Simulation summary

[r2SCAN] K2Mg(CO3)2 in R-3m: ε_inf = 2.47, ionic dielectric constant = 3.80, real part of the refractive index = 1.57, linear birefringence = 0.152, below-gap reflectance = 0.050, electronic part of the polarisability (α_el) = 10.4 Å³ per formula unit